DFT results

Compound	Symmetry	System	Method	Result
SnGeSe2	P21/c	-	DFT-LDA	calculated electronic band gap 0.70 eV
Ru2Ni6Si3Ge	Pm	(100) plane strained biaxially by -0.5%	DFT (PBEsol)	V/N 11.5 Å³/atom